| Formula | Space group | System | Method | Remark | ΔE_sub [eV] |
|---|---|---|---|---|---|
| FeSb | Cmcm | Si-on-Sb substitution (Si_{Sb}), 1-in-16 replacement | SevenNet-0 (machine-learned potential) | - | -0.28 |
| ordered W0.5Mo0.5Te2 | P-6m2 | I-on-Te substitution (I_{Te}) (next to 3 Mo), 1-in-16 replacement | SevenNet-l3i5 (machine-learned potential) | doubtful: it includes the strain energy of another functional's geometry | 0.33 |
| CuTi2S4 | I4_1/amd | Ga-on-Cu substitution (Ga_{Cu}), 1-in-4 replacement | PBE | doubtful: it includes the strain energy of another functional's geometry | 0.09 |
| rutile RuO2 | - | N-on-O substitution (N_{O}), 1-in-16 replacement | PBEsol | - | 2.32 |
| Fe2CoNi3B6 | Amm2 | Cu-on-Ni substitution (Cu_{Ni}) (site 2 of 2), 1-in-6 replacement | PBEsol | - | 1.30 |
| Cd2SeTe | P3m1 | Bi substituting for Te, 1 in 9 | PET-OMat-S (machine-learned potential) | - | 1.80 |
| SnSiGe2 | R3m | In substituting for Si, 1 in 7 | LAK | doubtful: it includes the strain energy of another functional's geometry | -0.17 |
| FeCr2S4 | I4_1/amd | Co-on-Cr substitution (Co_{Cr}), 1-in-8 replacement | PBEsol | - | 0.69 |
| ordered AlAs0.5Sb0.5 | P3m1 | P-on-As substitution (P_{As}), 1-in-9 replacement | PBEsol | - | -0.11 |
| ordered Mg0.5Zn0.5Se | R-3m | P-on-Se substitution (P_{Se}), 1-in-26 replacement | r2SCAN | - | 2.35 |
| InNa3O2 | Pmmm | Cd-on-In substitution (Cd_{In}), 1-in-4 replacement | LDA | doubtful: it includes the strain energy of another functional's geometry | 0.13 |
| WMoS2Te2 | Cm | Sb-on-Mo substitution (Sb_{Mo}), 1-in-6 replacement | rVV10 | - | 4.16 |
| ordered Cd0.8Zn0.2Te | Cm | Br-on-Te substitution (Br_{Te}) (site 5 of 5), 1-in-15 replacement | PBE | doubtful: it includes the strain energy of another functional's geometry | 0.30 |
| Mn6Ni16P7 | Fm-3m | S-on-P substitution (S_{P}) (site 1 of 2), 1-in-7 replacement | PBEsol | - | 0.92 |
| AlCo | P-6m2 | Ru-on-Co substitution (Ru_{Co}), 1-in-18 replacement | PBEsol | - | -0.14 |
| Ti6Ni16Ge7 | Fm-3m | Hf-on-Ti substitution (Hf_{Ti}), 1-in-6 replacement | r2SCAN | doubtful: it includes the strain energy of another functional's geometry | -0.41 |